With PBEsol, we obtain for ordered Sn1.5Ge0.5SiN4 (No. 6) a lattice constant a of 8.233 Å, a lattice parameter b of 3.176 Å, a lattice parameter c of 8.263 Å, a D_calc of 5.271 g/cc, a mean NN distance of 1.843 Å and a lattice angle β of the conventional cell of 119.5 degrees.